{"compound": "SiSn", "space_group": "Fmmm", "system": "neutral Sn vacancy, 32-atom cell, Sn-rich", "method": "r2SCAN+D3(BJ)+SOC", "remark": "doubtful: it includes the strain energy of another functional's geometry", "formation energy E_f [eV]": 1.7}
{"compound": "CrZr2TaC4", "space_group": "Cmmm", "system": "neutral chromium vacancy defect (VCr), 32-atom cell, from the pure elements", "method": "r2SCAN", "formation energy E_f [eV]": 4.8}
{"compound": "HfNiSi", "space_group": "R-3m", "system": "neutral hafnium-on-nickel antisite (HfNi) (7-fold site), 36-atom cell, from the pure elements", "method": "PET-OMat-S (machine-learned potential)", "formation energy E_f [eV]": 5.7}
{"compound": "Cd3Zn3S5Se", "space_group": "P1", "system": "neutral zinc-on-cadmium antisite (ZnCd) (next to 4 S), 24-atom cell, from the pure elements", "method": "LDA", "remark": "doubtful: it includes the strain energy of another functional's geometry", "formation energy E_f [eV]": -0.3}
{"compound": "ZrTiSnS6", "system": "neutral zirconium-on-tin antisite (ZrSn) in a sheet, 36-atom cell, from the pure elements", "method": "r2SCAN", "remark": "doubtful", "formation energy E_f [eV]": -4.3}
{"compound": "Ga2Al4N3P3", "space_group": "P3m1", "system": "neutral interstitial copper (Cu(i)), 48-atom cell, from the pure elements", "method": "HSE06", "remark": "doubtful: it includes the strain energy of another functional's geometry", "formation energy E_f [eV]": 2.3}
{"compound": "MgTiNi", "space_group": "P4/nmm", "system": "neutral Mg vacancy, 24-atom cell, from the pure elements", "method": "PET-OMat-S (machine-learned potential)", "formation energy E_f [eV]": 1.6}
{"compound": "In4Sn5", "space_group": "I4/mmm", "system": "neutral tin vacancy defect (VSn) (next to 8 In and 4 Sn), 27-atom cell, In-rich", "method": "HSE06", "remark": "doubtful: it includes the strain energy of another functional's geometry", "formation energy E_f [eV]": 0.4}